Calculated properties

optB88-vdW on rev-vdW-DF2 geometries predicts that an ordered monolayer of the thiol C11H22S (R-SH → RS* + H*, R = undec-10-enyl, H* on a surface anion) on bare monoclinic ZrO2(-111) (remark: this kind of calculation missed its lab check; at one density or more, protons moved, so the layer isn't quite the equation's product) has a packing density with the lowest energy per molecule (out of 2.25 and 4.51) of 2.25 molecules/nm².

transition-state theory on ωB97M-V//r²SCAN+rVV10 predicts that the etch step (*NH)2(*O)SiF + HF(g) → (*NH)(*O)SiF2 + *NH2 (HF breaking the Si-N back bond, with a neighbouring group of the surface as the proton's relay) on amorphous Si2N2O with 1.7 NH2, 3.4 OH and 3.4 NH per nm² (at a site where one Si atom starts bonded to F at 1.59, O at 1.64, N at 1.69, N at 1.71 Å, 1.18 nm² cell) (remark: r2SCAN+rVV10 missed its lab check on barriers; its edge-sharing tetrahedra may be unusually reactive; one patch of a glass that a learned potential made; one site of one small amorphous model; the surface is metastable, as it has a lower form; this method's largest rise lies between other states) has a log10 of the rate of crossing the barrier in s⁻¹ (from the gas at 1 Torr, per free site, 250 °C) of -2.2, a log10 of the rate of crossing the barrier in s⁻¹ (from the gas at 1 Torr, per free site, 600 °C) of -0.6, a log10 of the rate constant of crossing the barrier in s⁻¹ (from the adsorbed state, 25 °C) of -8.3, a log10 of the rate constant of crossing the barrier in s⁻¹ (from the adsorbed state, 250 °C) of 0.6 and a log10 of the rate constant of crossing the barrier in s⁻¹ (from the adsorbed state, 600 °C) of 5.3.

r²SCAN+rVV10 gives a single Si atom on free-standing graphene with a six-atom, one-ring hole whose 6 edge atoms are each terminated by one F (remark: r2SCAN+rVV10 missed the one such barrier measured; a trap on the path costs more to leave; leaving the opening costs more) a barrier to pass through the sheet from where it lands of 0.47 eV.

DD-PBE0 on HSE06 geometries gives Ag on Zn's site next to Na on Zn's site in wurtzite ZnO (P63mc) (charge 0, spin 1, about Cs symmetry, nucleus: O with 2 Zn at 1.95 Å, 1 Ag at 2.06 Å and 1 Na at 2.24 Å, 2.06 Å from the atom with the most spin) an isotropic ¹⁷O hyperfine coupling a of -21.9 MHz, an axial ¹⁷O hyperfine coupling b (A∥ = a + 2b) of -32.1 MHz, a quadrupole coupling eQVzz/h of ¹⁷O of -8.33 MHz and a net spin on the atom (in its Voronoi cell) of 0.428 electrons.

DFT (r2SCAN) predicts that the O<sub>i</sub>–H<sub>i</sub> complex in hafnia (No. 29) (charge -1, at a 3-fold site of O, C1 symmetry, local vibrational mode: the 3rd highest of 3, a bend or wag of H across its bond to O) has a share of the mode's kinetic energy (on the defect's H) of 0.87 and a share of the mode's kinetic energy (on the defect's O) of 0.03.

r²SCAN+rVV10 predicts that the reaction N-SiHCl2* + N → N-SiCl2* + NH (hydrogen abstraction by a radical; following N-H* + SiHCl3 → N-SiHCl2* + HCl; the grafted Si is bonded to one NH of the surface) on β-Si3N4(0001) with 6.0 NH2 and 6.0 NH per nm² (1.50 nm² cell) (remark: not checked against measurements) has a reaction energy (from the separated reactants to the separated products) of 0.31 eV, a reaction energy (from the separated reactants to the adsorbed products, before desorption) of 0.09 eV and a desorption energy of the gaseous product of 0.22 eV.

PBEsol on HSE06 geometries gives an O vacancy (charge 0; 4.8 Å into the amorphous HfO2 from the SiO2/HfO2 interface nearest the channel's upper face; nearest its centre are Hf at 1.9 Å, Hf at 2.1 Å and O at 2.5 Å) in a stack of (110) silicon with HfO<sub>2</sub> over an interlayer of SiO<sub>2</sub> (remark: atoms' shifts narrowly missed their lab check; one small model of the interface) an initial-state Hf 4f binding-energy shift caused by the defect (one atom 1.9 Å from the defect's centre) of 0.01 eV, an initial-state Hf 4f binding-energy shift caused by the defect (one atom 2.1 Å from the defect's centre) of -0.13 eV, an initial-state O 1s binding-energy shift caused by the defect (one atom 2.5 Å from the defect's centre) of 0.29 eV, an initial-state Hf 4f binding-energy shift caused by the defect (one atom 2.6 Å from the defect's centre) of -0.03 eV, an initial-state O 1s binding-energy shift caused by the defect (one atom 2.7 Å from the defect's centre) of 0.42 eV and an initial-state O 1s binding-energy shift caused by the defect (one atom 2.8 Å from the defect's centre, the lower in value of 2 sorts there) of 0.01 eV.

DFT (PBEsol) predicts that In_5 adsorbed on C54-phase TiSi<sub>2</sub>(001), clean surface (most stable cluster geometry obtained, surface reaction not included) (remark: the same calculation in r2SCAN+rVV10 missed its lab check; the thin slab distorts; the surface is metastable, as it has a lower form) has a binding energy per atom against free atoms (positive if bound) of 2.90 eV.